DFT results

manganese(II) hexafluorotitanate (P-1, No. 2), -1% biaxial strain in the (010) plane | DFT-PBEsol (remark: doubtful) | hole effective mass m_h* harmonically averaged over directions 1.645 m₀
ordered BiSbS0.5Te2.5 (R3m, No. 160), +1% uniaxial strain along [11-20] | DFT (LDA) | hole effective mass m_h* harmonically averaged over directions 0.198 m₀